Calculated properties

Crystal; Space group; Case; Method; Remark; Result; experiment
cubic CaBi3; Pm-3m; -; PBE; -; calculated E_gap 0.00 eV; band gap = 0 eV (a metal, no gap)
hexagonal AlB2N3; P63/mmc; at p = 3 GPa; SevenNet-l3i5+D3(BJ) (machine-learned potential); without LO-TO splitting; highest optical phonon frequency at Γ 1392 cm-1; -